Computed values

Compound  Space group  Case  Method  Remark  Result  experimental value
ordered Cd0.5Hg0.5S  P-4m2  +2.25% shear deformation between [110] and [001]  CHGNet 0.3.0+D3(BJ) (machine-learned potential)  without LO-TO splitting  highest phonon wavenumber at q = 0 (without LO–TO splitting) 303 cm⁻¹  -
FeVO3  R3c  +1.5% biaxial strain parallel to (0001)  r2SCAN  -  V/N 10.1 A^3/atom  -
MnFeAs  P-62m  -  PBEsol  -  density of states within about 0.2 eV of the Fermi energy 0.571 states/eV per atom; degree of spin polarisation around E_F -64.66 %; largest on-site spin moment 2.951 Bohr magnetons  MnFeAs (tetragonal, P4/nmm): ordered moment 3.6 μB (for Mn, 290 K)
ZnSnO2  P4mm  -  rev-vdW-DF2  -  V/N 17.3 A^3/atom  -